ωB97M(2)//PBE0-D3(BJ) gives the gas-phase reaction Ca(NEt2)2 → CaH(NEt2) + EtN=CHMe (remark: not checked against measurements; the saddle lies below the separated products) a one-step enthalpic barrier at 298 K of 90.0 kJ/mol. RPBE//rev-vdW-DF2 gives the surface step CH₂CHCCH₂* + O* → CH₂CCHCH* + OH* on the (111) face of rhodium (remark: not checked against measurements) a reaction energy E_rxn, non-interacting separate adsorbates of 0.34 eV. r2SCAN on r2SCAN+rVV10 geometries gives Al in place of Zr paired with a vacancy of O at the 180° domain wall on (100) in polar orthorhombic (Pca21) ZrO2 (with the tetragonal pattern reversed and the polar layers in register, charge +1, defect at (0, 0, 0) and (0.25, -0.25, 0.25) of the non-polar parent's cell, 3-fold O site, one defect per 51 Å² of wall) (remark: not checked against measurements; the defect changes its form as the wall passes; uncorrected for its images' field, which can attract the wall) a magnitude of the energy change of the defect from one domain to the other of 0.008 eV. r2SCAN on HSE06 geometries gives the vacancy-lithium pair (Vac_{Si}–Liᵢ) in alpha-quartz silica (charge -2, spin 1/2, about C1 symmetry, nucleus: Li with 4 O at 1.79 to 1.89 Å, part of the defect, 1.89 Å from the atom with the most spin) (remark: HSE06, which gave the structure, may spread the hole too far) an a_iso(⁷Li) of -5.09 MHz, a lithium-7 axial hyperfine parameter (A∥ − a_iso)/2 of 2.25 MHz, an e²qQ/h for ⁷Li of -0.23 MHz and a Voronoi atomic spin population ρ of -0.005 electrons. r²SCAN gives an O atom (bonded to 1 In, 1 Ga and 1 Zn; 3.22 Å from the defect) at an O vacancy holding one H (charge +1; as H on metal; the missing O was bonded to 2 In and 1 Ga; nearest metals In at 2.1 Å, In at 2.2 Å, Ga at 2.9 Å, Zn at 3.8 Å and Zn at 4.1 Å) in amorphous InGaZnO4 of low density (5.53 g/cm³) (remark: such values missed their lab check; a learned potential made the glass) a ¹⁷O quadrupole coupling constant (C_Q) of -5.31 MHz and an EFG tensor asymmetry of 0.85. rev-vdW-DF2//PBE0-D3(BJ) predicts that the gas-phase reaction SiI3N(C(CH3)(NCH(CH3)2))(CH(CH3)2) → SiI3NHCH(CH3)2 + CH3CH(CH3)NCCH2 (remark: not checked against measurements) has a ΔH_r(T = 298 K) of 136.9 kJ/mol. r²SCAN predicts that a carbon interstitial defect (Cᵢ) in cobalt aluminide in Pm-3m, no. 221 (minimum-energy position, 2 Co and 4 Al around C, diamond as the C reservoir) (remark: not checked against measurements; run without spin, though r2SCAN would give the crystal moments) has a solution energy without ZPE correction of 3.78 eV. harmonic transition-state theory on r2SCAN+rVV10//rev-vdW-DF2 predicts that the reaction B2* → 2 B* on Si-terminated C54-TiSi2(111) (remark: the same calculation in rev-vdW-DF2 missed its lab check on barriers; the saddle has no imaginary mode on a rigid slab; the surface itself rearranges; the barrier may be too low, as DFT didn't follow the whole path) has a log10 k_f(200 °C) in s⁻¹ of -4.5, a log10 k_f(300 °C) in s⁻¹ of -1.5 and a log10 k_f(400 °C) in s⁻¹ of 0.7. transition-state theory on rev-vdW-DF2//r2SCAN+rVV10 gives the reaction SiH2Cl2(g) → SiHCl2* + H* (dissociative adsorption) at neighbouring atoms of two dimers in one row (bare Ge and bare Ge) on clean Si(001)-2×1 (2.36 nm² cell) (remark: r2SCAN+rVV10 missed its lab check on barriers; a state with two lone dangling bonds may have a lower, spin-polarized form) a lg(r/s⁻¹) per free surface site, gas → TS, 1 Torr, 400 °C of 0.5, a lg(r/s⁻¹) per free surface site, gas → TS, 1 Torr, 600 °C of 0.8, a lg(r/s⁻¹) per free surface site, gas → TS, 1 Torr, 800 °C of 0.9, a lg(r/s⁻¹) per free surface site, gas → TS, 1 Torr, 1000 °C of 1.1, a base-10 logarithm of the rate constant (s⁻¹) at 400 °C, with the adsorbed state as the initial state of 8.4 and a base-10 logarithm of the rate constant (s⁻¹) at 600 °C, with the adsorbed state as the initial state of 9.1. ωB97M-V//ωB97X-D3(BJ) predicts that the gas-phase dissociative electron attachment e⁻ + La(tBu)Cl2 → LaCl2 + tBu⁻ (remark: not checked against measurements) has a 0 K thermochemical limit for the reaction of 2.72 eV. HSE06 on r2SCAN geometries predicts that a Ga atom (bonded to 4 O; 3.71 Å from the defect) at interstitial H (charge +1; as a hydroxyl; nearest metals Ga at 2.4 Å, Zn at 2.5 Å, Ga at 2.9 Å, In at 3.0 Å and In at 3.0 Å) in amorphous In-Ga-Zn oxide (In:Ga:Zn = 1:3:2) (remark: such values missed their lab check; a learned potential made the glass) has a C_Q (e²qQ/h) of ⁷¹Ga of -14.9 MHz. r²SCAN gives P on O's site in MgO in Fm-3m (charge -1) an on-site IFC of P (isotropic) of 25.2 eV/Å². optB88-vdW//rev-vdW-DF2 gives the elementary step CH₃* + * → CH₂* + H* on Ru(10-11) (remark: the same calculation in rev-vdW-DF2 missed its lab check) an energy barrier for the surface reaction from the adsorbed initial state of 0.48 eV. optB88-vdW//rev-vdW-DF2 gives a MeCp adlayer on the Ir(211) surface (simulation cell of 1.82 nm² in the surface plane) (remark: not checked against measurements; a forced packing, past saturation) a mean reaction energy per adsorbate for forming the adlayer from CH₄(g) and H₂(g), at 3.8 nm⁻² of 5.00 eV and a mean reaction energy per adsorbate for forming the adlayer from CH₄(g) and H₂(g), at 4.4 nm⁻² of 5.76 eV. r²SCAN gives S substituting for Co at the coincidence interface of Si-terminated CoSi2(111) with N-terminated wurtzite AlN(000-1) (most open Co site, solute density 1/1.10 nm⁻², coincidence cell 9:13, twist 13.9°, ε(AlN) = 0.7%, 0.7%) (remark: not checked against measurements; an idealized interface, with no sites tried inside the AlN; the solute relaxes over 1 Å off that site) a solute segregation energy, referenced to a substitutional site in bulk CoSi₂ (negative values favour segregation) of -0.60 eV. r2SCAN+rVV10//rev-vdW-DF2 gives the reaction Pt(CH3)2(CO)2(g) + SiH4(g) → PtSi(s) + 2 CO(g) + 2 H2(g) + 2 CH3(g) (remark: this method missed its lab check, putting depositions too far uphill) a reaction energy (electronic) of 2.28 eV, a ΔG_rxn (200 °C, each gas at 1 bar) of -0.55 eV, a ΔG_rxn (300 °C, each gas at 1 bar) of -1.06 eV and a ΔG_rxn (400 °C, each gas at 1 bar) of -1.57 eV. r²SCAN predicts that an In atom (bonded to 6 O; 3.12 Å from the defect) at interstitial H (charge -1; as a hydroxyl; nearest metals In at 2.7 Å, In at 2.8 Å, In at 2.9 Å, In at 3.0 Å and Zn at 3.1 Å) in amorphous In-Ga-Zn oxide (In:Ga:Zn = 3:1:1) (remark: not checked against measurements; a learned potential made the glass; metals trap two of the electrons, and in HSE06 such forms are almost never as stable as charge +1; includes a lasting rearrangement of the glass; without the cell's charged background, about 0.2 eV higher per unit of positive charge; with the core hole its sign may differ) has an In 1s BE shift (initial state only) vs. mean In BE of the defect-free film of 0.27 eV and a change in the atom's initial-state In 1s binding energy on introducing the defect of 0.03 eV. CCSD(T)//ωB97X-D3(BJ) gives the gas-phase dissociative ionization e⁻ + CNMe → CN⁺ + CH3 + 2 e⁻ (parent molecule: methyl isocyanide) a 0 K thermochemical limit for the reaction of 18.15 eV. r²SCAN predicts that an O atom (bonded to 1 In, 2 Ga and 1 Zn at 1.93 to 2.43 Å) in amorphous indium gallium zinc oxide with an atomic ratio of In:Ga:Zn = 2:2:1 (pristine structure from quench run 5) (remark: such values missed their lab check; a learned potential made the glass) has a ¹⁷O quadrupole coupling constant (C_Q) of 2.95 MHz and an EFG tensor asymmetry of 0.78. ωB97M-V//r2SCAN+rVV10 predicts that the ligand transfer F* + SiHCl(CH3)2 → Cl* + SiHF(CH3)2, which hands Cl to a top Mg atom (originally bonded to 5 F) on MgF₂(110) facet (lateral cell area of 1.58 nm²) (remark: r2SCAN+rVV10 missed its lab check on barriers; the ligand ends on another atom) has an overall activation barrier including product desorption (maximum energy increase from any state to a subsequent one) of 0.93 eV. PBEsol ΔSCF on r2SCAN geometries gives a vacancy of O next to interstitial H in alpha-Al2O3 in R-3c (charge -1, atom: O with 3 Al at 1.79 to 1.89 Å, 3.9 Å from the defect) (remark: such values missed their lab check) an O 1s XPS chemical shift relative to the defect-free host of -1.06 eV. rev-vdW-DF2 gives gaseous In2Br6, the dimer of InBr3 (from the crystal with space group C2/m, 2 formula units per primitive cell) a dipole moment of 0.00 D and a smallest harmonic vibrational wavenumber ν̃_min of 3 cm-1. optB88-vdW//rev-vdW-DF2 gives splitting of chemisorbed SiBrCl₃ into adsorbed SiBrCl₂ and a chlorine adatom on Si-terminated Mo₅Si₃(110) (remark: the same calculation in rev-vdW-DF2 missed its lab check) an energy barrier for the surface reaction from the adsorbed initial state of 0.56 eV and an E_TS relative to the gas-phase reactant of 0.00 eV. transition-state theory on optB88-vdW//r2SCAN+rVV10 predicts that the reaction N-H* + MoCl5 → N-MoCl4* + HCl at a full inhibitor layer of acetic acid (bound by AcOH + NH2* → C2H3O2* + NH3; 4.3 per nm²) on amorphous Si3N4 with 4.3 NH2 and 4.3 NH per nm² (1.16 nm² cell, gas at 10 Pa) (remark: not checked against measurements; its edge-sharing tetrahedra may be unusually reactive; one patch of a glass that a learned potential made; the by-product is still bonded; the slab has a lower form; with estimated vibrations) has an E_a,des of the gaseous product at 400 °C (Arrhenius) of 0.40 eV and a log10 of the desorption rate constant of the gaseous product in s⁻¹ at 400 °C of 13.0. CCSD(T)//ωB97X-D3(BJ) gives the gas-phase dissociative ionization e⁻ + InMe(NH2)2 → InMe(NH2)⁺ + NH2 + 2 e⁻ (remark: not checked against measurements) a 0 K thermochemical limit for the reaction of 9.44 eV. B3LYP-D4/C-PCM gives the intermediate in the aqueous cleavage of the Si-N bond of Si(NHSiH3)2(OH)-NHSiH3 (a cluster model of silicon nitride) by water (helped by HF) (3 further explicit waters, etchant at 1 mol/L, associative path; at this point: adduct) a Si–N_LG distance (LG: leaving group) of 2.018 Å. r2SCAN+rVV10 gives HfO₂:Al,Ta (6.25 and 6.25 cat%, respectively) in the monoclinic P21/c phase (fully relaxed, single Hf₂₈Al₂Ta₂O₆₄ SQS) a mass density ρ of 9.883 g/cc and an effective polar-mode frequency of 343 cm-1. GGA-PBEsol gives wurtzite-structure GaN containing 16.7 at.% calcium and 16.7 at.% tin relative to total cations (fully relaxed, single Ga₃₂Ca₈Sn₈N₄₈ SQS) (remark: the same calculation in r2SCAN+rVV10 missed its lab check; the gap is narrow, which makes responses unsure) an ε_∞ perpendicular to c of 6.78 and an out-of-plane optical dielectric constant (parallel to c) of 7.01. PBE0-D3(BJ) predicts that the gas-phase reaction SiH3(CH2Ph) → SiH3 + CH2Ph has a BDE_298 of 299.3 kJ/mol and an entropy of reaction at 298 K and 1 bar of 162 J/(mol K). B2GP-PLYP-D3(BJ)//ωB97X-D3(BJ) gives the gas-phase ion-pair formation e⁻ + ZnEt(CF3) → Zn(CF3)⁻ + C2H5⁺ + e⁻ (remark: not checked against measurements) a 0 K thermochemical limit for the reaction of 9.21 eV. RPBE//rev-vdW-DF2 gives the reaction cyclo[CH2CH2CH2CH2CH2CH]* → cyclo[CH2CH2CH2CH2CHCH]* + H* on Al-terminated γ-TiAl(110) an energy barrier for the surface reaction from the adsorbed initial state of 1.32 eV. optB88-vdW//rev-vdW-DF2 gives splitting of chemisorbed CH₂CC into adsorbed CHCC and a hydrogen adatom on Al-terminated Al₃Ta(110) (remark: the same calculation in rev-vdW-DF2 missed its lab check) an energy barrier for the surface reaction from the adsorbed initial state of 1.17 eV.